DFT results

Crystal; Symmetry; System; Functional; Isotropic hyperfine parameter a for ¹¹B [MHz]; b(¹¹B) (A∥ = a + 2b) [MHz]; ¹¹B nuclear quadrupole coupling eQV_zz/h [MHz]; Voronoi spin population of the atom [electrons]
boron nitride; F-43m, No. 216; nitrogen–boron divacancy (Vac_N–Vac_B), charge +1, spin 1/2, about Cs symmetry, nucleus: B with 4 N at 1.52 to 1.58 Å, 1.52 Å from the atom with the most spin, mean of 2 alike; DD-PBE0 on HSE06 geometries; -18.0; 3.02; -0.62; -0.004